Simulation summary

PET-OMat-S (machine-learned potential) run on Ti2MnPt2CoAl2 (space group C222), C222 order finished: Hill-averaged shear modulus G_H = 72.00 GPa, Young's modulus E in the Hill approximation = 190.2 GPa, highest Γ-point phonon frequency of the simulation cell = 377.4 cm^-1, energy relative to the ordered P-4m2 structure = 2.805 meV per atom, isotropic Poisson ratio (VRH) = 0.321, polycrystalline P-wave velocity = 5.298 km s⁻¹
PET-OMAD-S (machine-learned potential) run on Pd2ZrMg (space group Cmmm, No. 65) finished: Hill-averaged shear modulus G_H = 32.61 GPa, Young's modulus E in the Hill approximation = 87.93 GPa, isotropic Poisson ratio (VRH) = 0.348, polycrystalline P-wave velocity = 4.192 km s⁻¹, transverse sound velocity v_t of the polycrystalline aggregate = 2.024 km s⁻¹, θ_D from elastic constants = 262.8 K
PET-OMat-S (machine-learned potential) run on Ba4PtNi (space group C2/m) finished: Hill-averaged shear modulus G_H = 6.82 GPa, Young's modulus E in the Hill approximation = 17.25 GPa, isotropic Poisson ratio (VRH) = 0.265, polycrystalline P-wave velocity = 2.081 km s⁻¹, transverse sound velocity v_t of the polycrystalline aggregate = 1.178 km s⁻¹, θ_D from elastic constants = 109.5 K
PET-MAD-S 1.6+D3(BJ) (machine-learned potential) run on CFN (space group I4mm, No. 107) finished: Hill-averaged shear modulus G_H = 3.01 GPa, Young's modulus E in the Hill approximation = 8.05 GPa, stiffness matrix element C11 = 10.54 GPa, stiffness matrix element C12 = 9.71 GPa, stiffness matrix element C13 = 1.42 GPa, stiffness matrix element C33 = 30.18 GPa
DFT (PBEsol) run on CdMgCs4Si2 (space group C2/m, No. 12) finished: Hill-averaged shear modulus G_H = 5.79 GPa, Young's modulus E in the Hill approximation = 15.26 GPa, isotropic Poisson ratio (VRH) = 0.317, polycrystalline P-wave velocity = 2.377 km s⁻¹, transverse sound velocity v_t of the polycrystalline aggregate = 1.230 km s⁻¹
PET-OMAD-S (machine-learned potential) run on CdSrRb2Sb2 (space group P-4m2, No. 115) finished: Hill-averaged shear modulus G_H = 10.08 GPa, Young's modulus E in the Hill approximation = 25.75 GPa, stiffness matrix element C11 = 35.03 GPa, stiffness matrix element C12 = 12.50 GPa, stiffness matrix element C13 = 12.29 GPa, stiffness matrix element C33 = 29.91 GPa
PET-OMAD-S (machine-learned potential) run on ZnLiAgGeTe4 (space group I-4, No. 82) finished: Hill-averaged shear modulus G_H = 15.74 GPa, Young's modulus E in the Hill approximation = 41.40 GPa, stiffness matrix element C11 = 51.79 GPa, stiffness matrix element C12 = 28.57 GPa, stiffness matrix element C13 = 31.36 GPa, stiffness matrix element C33 = 49.73 GPa
DFT (PBEsol) run on MgKAsO4 (space group I-4, No. 82) finished: Hill-averaged shear modulus G_H = 13.78 GPa, Young's modulus E in the Hill approximation = 37.29 GPa, stiffness matrix element C11 = 76.16 GPa, stiffness matrix element C12 = 27.42 GPa, stiffness matrix element C13 = 32.55 GPa
PET-OMat-S (machine-learned potential) run on GeTe2 (space group Pa-3) finished: Hill-averaged shear modulus G_H = 9.12 GPa, Young's modulus E in the Hill approximation = 24.95 GPa, stiffness matrix element C11 = 44.11 GPa, stiffness matrix element C12 = 24.95 GPa, stiffness matrix element C44 = 8.83 GPa, isotropic Poisson ratio (VRH) = 0.367
PET-OMat-S (machine-learned potential) run on PdTa2Sb3 (space group P-4m2, No. 115), same cell size and shape as Hf2PdSb3 finished: Hill-averaged shear modulus G_H = 43.31 GPa, Young's modulus E in the Hill approximation = 111.0 GPa, stiffness matrix element C11 = 116.4 GPa, stiffness matrix element C12 = 67.65 GPa, stiffness matrix element C13 = 60.79 GPa, stiffness matrix element C33 = 152.3 GPa
PET-OMat-S (machine-learned potential) run on Ni3Sn2Sb (space group Cmcm) finished: Hill-averaged shear modulus G_H = 45.61 GPa, Young's modulus E in the Hill approximation = 120.7 GPa, isotropic Poisson ratio (VRH) = 0.323, polycrystalline P-wave velocity = 4.526 km s⁻¹, transverse sound velocity v_t of the polycrystalline aggregate = 2.314 km s⁻¹, θ_D from elastic constants = 297.9 K
r2SCAN+D3(BJ) run on CdI2-type SiS2 finished: Hill-averaged shear modulus G_H = 33.81 GPa, Young's modulus E in the Hill approximation = 81.99 GPa, stiffness matrix element C11 = 217.1 GPa, stiffness matrix element C12 = 45.68 GPa, stiffness matrix element C13 = 6.67 GPa
rigid-ion Morse (force field) run on ZnGeO3 (space group Amm2) finished: Hill-averaged shear modulus G_H = 45.41 GPa, Young's modulus E in the Hill approximation = 118.8 GPa, isotropic Poisson ratio (VRH) = 0.308, polycrystalline P-wave velocity = 6.089 km s⁻¹, transverse sound velocity v_t of the polycrystalline aggregate = 3.206 km s⁻¹, θ_D from elastic constants = 443.0 K
PET-OMAD-S (machine-learned potential) run on Ag7Al (space group Pmmm) finished: Hill-averaged shear modulus G_H = 37.13 GPa, Young's modulus E in the Hill approximation = 100.3 GPa, isotropic Poisson ratio (VRH) = 0.351, polycrystalline P-wave velocity = 4.044 km s⁻¹, transverse sound velocity v_t of the polycrystalline aggregate = 1.940 km s⁻¹, θ_D from elastic constants = 255.3 K
DFT (PBEsol) run on Cs2SiS3 (space group C2/m, No. 12) finished: Hill-averaged shear modulus G_H = 7.08 GPa, Young's modulus E in the Hill approximation = 18.54 GPa, isotropic Poisson ratio (VRH) = 0.310, polycrystalline P-wave velocity = 2.776 km s⁻¹, transverse sound velocity v_t of the polycrystalline aggregate = 1.457 km s⁻¹
SevenNet-0+D3(BJ) (machine-learned potential) run on AlScY2O6 (space group C2/m, No. 12) finished: Hill-averaged shear modulus G_H = 67.74 GPa, Young's modulus E in the Hill approximation = 179.5 GPa, isotropic Poisson ratio (VRH) = 0.325, polycrystalline P-wave velocity = 7.192 km s⁻¹, transverse sound velocity v_t of the polycrystalline aggregate = 3.663 km s⁻¹, θ_D from elastic constants = 543.4 K
MEAM (force field) run on Co2FeNi3 (space group P4/mmm) finished: Hill-averaged shear modulus G_H = 87.39 GPa, Young's modulus E in the Hill approximation = 228.2 GPa, stiffness matrix element C11 = 341.5 GPa, stiffness matrix element C12 = 95.80 GPa, stiffness matrix element C13 = 144.0 GPa, stiffness matrix element C33 = 312.4 GPa
PET-OMat-S (machine-learned potential) run on HgZn2Se3 (space group P1, No. 1) finished: Hill-averaged shear modulus G_H = 19.59 GPa, Young's modulus E in the Hill approximation = 50.97 GPa, isotropic Poisson ratio (VRH) = 0.301, polycrystalline P-wave velocity = 3.197 km s⁻¹, transverse sound velocity v_t of the polycrystalline aggregate = 1.706 km s⁻¹, θ_D from elastic constants = 198.5 K
PET-OMAD-S (machine-learned potential) run on NaLaSrSTe2 (space group Cmcm, No. 63) finished: Hill-averaged shear modulus G_H = 20.21 GPa, Young's modulus E in the Hill approximation = 50.97 GPa, isotropic Poisson ratio (VRH) = 0.261, polycrystalline P-wave velocity = 3.543 km s⁻¹, transverse sound velocity v_t of the polycrystalline aggregate = 2.015 km s⁻¹, θ_D from elastic constants = 215.0 K
SevenNet-l3i5 (machine-learned potential) run on ScYCs2O4 (space group P-3m1, No. 164) finished: Hill-averaged shear modulus G_H = 41.21 GPa, Young's modulus E in the Hill approximation = 106.3 GPa, stiffness matrix element C11 = 173.9 GPa, stiffness matrix element C12 = 67.25 GPa, stiffness matrix element C13 = 31.42 GPa, stiffness matrix element C33 = 157.8 GPa
PET-OMAD-S (machine-learned potential) run on HgAuSc4C2 (space group P-6m2, No. 187) finished: Hill-averaged shear modulus G_H = 37.00 GPa, Young's modulus E in the Hill approximation = 97.64 GPa, stiffness matrix element C11 = 152.8 GPa, stiffness matrix element C12 = 59.36 GPa, stiffness matrix element C13 = 62.71 GPa, stiffness matrix element C33 = 137.3 GPa
SevenNet-0 (machine-learned potential) run on Tl2AsBi (space group I-42d, No. 122) finished: Hill-averaged shear modulus G_H = 3.21 GPa, Young's modulus E in the Hill approximation = 9.29 GPa, stiffness matrix element C11 = 36.94 GPa, stiffness matrix element C12 = 36.15 GPa, stiffness matrix element C13 = 25.63 GPa, stiffness matrix element C33 = 33.01 GPa
MACE-MPA-0 (machine-learned potential) run on Au2Cd2AsSb (space group P3m1, No. 156) finished: Hill-averaged shear modulus G_H = 6.54 GPa, Young's modulus E in the Hill approximation = 18.97 GPa, stiffness matrix element C11 = 77.39 GPa, stiffness matrix element C12 = 73.12 GPa, stiffness matrix element C13 = 52.04 GPa, stiffness matrix element C33 = 66.48 GPa
PET-OMat-S (machine-learned potential) run on Pd2MnTa (space group I4/mmm, No. 139) (remark: not the ground state) finished: Hill-averaged shear modulus G_H = 82.26 GPa, Young's modulus E in the Hill approximation = 204.9 GPa, stiffness matrix element C11 = 167.6 GPa, stiffness matrix element C12 = 91.84 GPa, stiffness matrix element C13 = 112.5 GPa, stiffness matrix element C33 = 293.9 GPa
r2SCAN meta-GGA run on Li3AgLu4Se8 (space group P-3m1) finished: Hill-averaged shear modulus G_H = 26.81 GPa, Young's modulus E in the Hill approximation = 68.18 GPa, stiffness matrix element C11 = 108.7 GPa, stiffness matrix element C12 = 34.24 GPa, stiffness matrix element C13 = 19.37 GPa
MACE-MPA-0 (machine-learned potential) run on TaCuAgAl (space group F-43m) finished: Hill-averaged shear modulus G_H = 26.98 GPa, Young's modulus E in the Hill approximation = 76.44 GPa, stiffness matrix element C11 = 155.0 GPa, stiffness matrix element C12 = 150.9 GPa, stiffness matrix element C44 = 80.37 GPa, isotropic Poisson ratio (VRH) = 0.416
r2SCAN meta-GGA run on Y2Au2ZnHg2 (space group P-1), P-1 order with 75% unlike pairs finished: Hill-averaged shear modulus G_H = 28.94 GPa, Young's modulus E in the Hill approximation = 78.21 GPa, highest Γ-point phonon frequency of the simulation cell = 183.5 cm^-1, isotropic Poisson ratio (VRH) = 0.351, polycrystalline P-wave velocity = 3.326 km s⁻¹, transverse sound velocity v_t of the polycrystalline aggregate = 1.593 km s⁻¹
MACE-MPA-0 (machine-learned potential) run on Cu3Co (space group I4/mmm, No. 139) finished: Hill-averaged shear modulus G_H = 58.27 GPa, Young's modulus E in the Hill approximation = 153.7 GPa, stiffness matrix element C11 = 175.8 GPa, stiffness matrix element C12 = 125.2 GPa, stiffness matrix element C13 = 121.0 GPa, stiffness matrix element C33 = 185.6 GPa
SevenNet-l3i5 (machine-learned potential) run on BaSr3Au4Pb4 (space group C2/m) finished: Hill-averaged shear modulus G_H = 12.99 GPa, Young's modulus E in the Hill approximation = 34.89 GPa, isotropic Poisson ratio (VRH) = 0.343, polycrystalline P-wave velocity = 2.457 km s⁻¹, transverse sound velocity v_t of the polycrystalline aggregate = 1.200 km s⁻¹, θ_D from elastic constants = 127.8 K
DFT (PBEsol) run on BaCa3O4 (space group Pm-3m) finished: Hill-averaged shear modulus G_H = 59.28 GPa, Young's modulus E in the Hill approximation = 148.3 GPa, stiffness matrix element C11 = 185.8 GPa, stiffness matrix element C12 = 56.20 GPa, stiffness matrix element C44 = 55.87 GPa
MACE-MPA-0 (machine-learned potential) run on Sn4Pd2Ni (space group Cm, No. 8) finished: Hill-averaged shear modulus G_H = 32.10 GPa, Young's modulus E in the Hill approximation = 85.94 GPa, isotropic Poisson ratio (VRH) = 0.339, polycrystalline P-wave velocity = 3.886 km s⁻¹, transverse sound velocity v_t of the polycrystalline aggregate = 1.919 km s⁻¹, θ_D from elastic constants = 235.1 K
r2SCAN meta-GGA run on Ca2C (space group Fm-3m, No. 225) finished: Hill-averaged shear modulus G_H = 32.66 GPa, Young's modulus E in the Hill approximation = 82.38 GPa, stiffness matrix element C11 = 153.1 GPa, stiffness matrix element C12 = 9.62 GPa, stiffness matrix element C44 = 18.07 GPa